Simulation summary

## triclinic Cu4NiCo2 (P1)
MACE-MPA-0 (machine-learned potential) results
enthalpy of formation: 0.11 eV/atom

## Mg3La4Ge (P4/mmm), +1.5% biaxial strain in the (110) plane
HSE06 hybrid DFT results
average DOS within approximately ±0.2 eV of the Fermi level: 0.660 states/eV per atom

## tetragonal Bi5Cu4Y2 (I4/mmm)
r2SCAN meta-GGA results
crystallographic density Dx: 9.535 g/cm^3
mean nearest-neighbor separation: 2.887 angstrom
lattice parameter along the a axis: 4.507 angstrom
lattice parameter c: 25.32 angstrom
mean radius of the first coordination shell around the bismuth site: 3.003 angstrom

## PbMg4S3Se2 (Imm2), on the lattice of PbCd4S3Se2
HSE06 hybrid DFT results
mean nearest-neighbor separation: 2.604 angstrom
mean distance d_avg of the 4 nearest atoms from the Mg site: 2.587 angstrom